Simulation summary

Compound & Symmetry & System & Method & Remark & E$_f$ [eV] \\
\hline
W2SSe3 & P3m1 & neutral W vacancy (next to 3 S and 3 Se), 24-atom cell, from the pure elements & LDA & doubtful: it includes the strain energy of another functional's geometry & 5.50 \\
ordered Ga$_{0.6}$Al$_{0.4}$P & Cm & neutral Ga-on-Al antisite defect (site 1 of 2), 30-atom supercell, referenced to the pure elements & r²SCAN & doubtful: it includes the strain energy of another functional's geometry & 0.50 \\
zinc-blende ZnS & F$\bar{4}$3m & neutral vacant S site, 32-atom simulation cell, Zn-rich chemical potentials & MACE-MPA-0 (machine-learned potential) & - & 2.22 \\
ZnSnN$_2$ & R3m & neutral vacant N site (next to 1 Sn and 3 Zn), 28-atom supercell, referenced to the pure elements & PET-OMat-S (machine-learned potential) & - & -0.30 \\
beta-Ge3N4 & P63/m & neutral Ge vacancy, 28-atom cell, Ge-rich & PBE & doubtful: it includes the strain energy of another functional's geometry & 8.59 \\
InAlPSb & Pmm2 & neutral In-on-Al antisite defect, 32-atom supercell, referenced to the pure elements & LDA & doubtful: it includes the strain energy of another functional's geometry & 0.36 \\
Ti$_4$TaNb$_2$Al$_9$ & Pmmm & neutral Ta-on-Nb antisite defect (site 1 of 2), 32-atom supercell, referenced to the pure elements & PET-OMat-S (machine-learned potential) & - & 0.19 \\
ordered WSe$_{1.5}$Te$_{0.5}$ & P3m1 & neutral Se-on-W antisite defect (next to 3 Se and 3 Te), 24-atom supercell, referenced to the pure elements & PET-OMAD-S (machine-learned potential) & doubtful: it includes the strain energy of another functional's geometry & 3.06 \\
CdTe & P3m1 & neutral vacant Te site, 36-atom simulation cell, Cd-rich chemical potentials & PBE & doubtful: it includes the strain energy of another functional's geometry & 0.98 \\
rhombohedral AgBiSe2 & R-3m & neutral Bi vacancy, 28-atom cell, from the pure elements & PET-OMAD-S (machine-learned potential) & - & 1.58 \\
NaLaZr$_2$O$_6$ & Imm2 & neutral Na-on-La antisite defect, 40-atom supercell, referenced to the pure elements & r²SCAN & - & 8.70 \\
1T-SnS$_2$ & - & neutral S self-interstitial, biaxially strained by +1% in the (0001) plane, supercell of 27 atoms, tin-rich & rev-vdW-DF2 & doubtful: it includes the strain energy of another functional's geometry & 2.33 \\
α-TiPt & - & neutral vacant Pt site, 32-atom simulation cell, Ti-rich chemical potentials & rev-vdW-DF2 & doubtful: it includes the strain energy of another functional's geometry & 1.36 \\
ordered Ge$_{0.125}$Sn$_{0.875}$ & P$\bar{4}$3m & neutral Ge self-interstitial, 32-atom simulation cell, Sn-rich chemical potentials & PBE+D3(BJ) & doubtful & 1.62 \\
HfTaNbC$_3$ & I4mm & neutral vacant C site (next to 1 Hf, 1 Nb and 4 Ta), 30-atom supercell, referenced to the pure elements & PBE & - & 0.46 \\
Al$_6$P$_4$AsSb & Cm & neutral P-on-Al antisite defect (site 2 of 6), 36-atom supercell, referenced to the pure elements & revTPSS & doubtful: it includes the strain energy of another functional's geometry & 2.94 \\
stannite Cu$_2$CdSnSe$_4$ & - & neutral vacant Sn site, 32-atom supercell, referenced to the pure elements & r²SCAN & doubtful: it includes the strain energy of another functional's geometry & 2.92 \\
KMo2AgC2 & P-6m2 & neutral C vacancy, 24-atom cell, from the pure elements & r²SCAN+rVV10 & doubtful: it includes the strain energy of another functional's geometry & 1.10 \\
ordered Hg$_{0.5}$Zn$_{0.5}$Te & P6$_3$mc & neutral Hg-on-Zn antisite defect, 32-atom supercell, referenced to the pure elements & optB88-vdW & doubtful: it includes the strain energy of another functional's geometry & 0.99 \\
Hf$_3$Si$_3$N$_8$ & R3 & neutral interstitial Cu atom, 28-atom supercell, referenced to the pure elements & WC & doubtful: it includes the strain energy of another functional's geometry & 3.52 \\
TiTaAl$_6$ & P4/mmm & neutral vacant Ti site, 32-atom supercell, referenced to the pure elements & LDA & doubtful: it includes the strain energy of another functional's geometry & 2.79 \\
GaAlO$_3$ & P1 & neutral Al-on-Ga antisite defect (6-fold site), 30-atom supercell, referenced to the pure elements & MACE-MPA-0 (machine-learned potential) & - & -2.96 \\
MnZnAl4Te8 & P1 & neutral Al interstitial, 28-atom cell, from the pure elements & r²SCAN & doubtful: it includes the strain energy of another functional's geometry & 2.47 \\
CaMgZn4As4 & P-1 & neutral As interstitial, 30-atom cell, from the pure elements & BLYP & doubtful: it includes the strain energy of another functional's geometry & 3.25 \\